Q: What does r²SCAN+rVV10 give for hexagonal BeO(10-10)/cubic Al(100) (remark: this method missed its lab check)?
A: The optical dielectric constant of the film along the surface normal is 2.95.

Q: What does r²SCAN+rVV10 give for orthorhombic CaZrO<sub>3</sub>(100)/W(110) (Im-3m) (remark: this method missed its lab check)?
A: The optical dielectric constant of the film along the surface normal is 4.32.

Task: estimate the r²SCAN+rVV10 result for P42/nmc ZrO2(001) on P63/mmc Ru(10-11) (remark: this method missed its lab check).
Answer: optical dielectric constant of the film along the surface normal 4.69

Task: estimate the r²SCAN+rVV10 result for tetragonal MgF<sub>2</sub>(100)/cubic Nb(100) (remark: this method missed its lab check).
Answer: optical dielectric constant of the film along the surface normal 1.96

Q: What does r²SCAN+rVV10 give for cubic Y<sub>2</sub>O<sub>3</sub>(110)/cubic Pt(110) (remark: this method missed its lab check)?
A: The optical dielectric constant of the film along the surface normal is 3.78.

Task: estimate the r²SCAN+rVV10 result for tetragonal LaOCl(001)/cubic RuAl(100) (remark: this method missed its lab check).
Answer: optical dielectric constant of the film along the surface normal 3.95

Task: estimate the r²SCAN+rVV10 result for triclinic HfZrO<sub>4</sub>(001)/cubic Fe(110) (remark: this method missed its lab check).
Answer: optical dielectric constant of the film along the surface normal 4.52

Q: What does r²SCAN+rVV10 give for orthorhombic LaLuO<sub>3</sub>(001)/cubic Ni(110) (remark: this method missed its lab check)?
A: The optical dielectric constant of the film along the surface normal is 4.51.

Task: estimate the r²SCAN+rVV10 result for orthorhombic Si<sub>2</sub>N<sub>2</sub>O(110)/hexagonal Ru(0001) (remark: this method missed its lab check).
Answer: optical dielectric constant of the film along the surface normal 3.20

Task: estimate the r²SCAN+rVV10 result for cubic BaF<sub>2</sub>(111)/cubic Ta(110) (remark: this method missed its lab check).
Answer: optical dielectric constant of the film along the surface normal 2.30

Q: What does r²SCAN+rVV10 give for orthorhombic LaScO<sub>3</sub>(100)/cubic Ta(110) (remark: carriers leaked into the film; this method missed its lab check)?
A: The optical dielectric constant of the film along the surface normal is 4.65.

Task: estimate the r²SCAN+rVV10 result for orthorhombic YAlO<sub>3</sub>(001)/cubic Rh(110) (remark: this method missed its lab check).
Answer: optical dielectric constant of the film along the surface normal 3.94